Compound, Symmetry, Theory, Maximum local magnetic moment [μ_B], μ_0M_s [T], Energy advantage of parallel spin alignment over the best alternative arrangement [meV per magnetic atom]
tetragonal Na2MgMn2P2H2, I4/mmm, r2SCAN, 3.68, 0.00, -568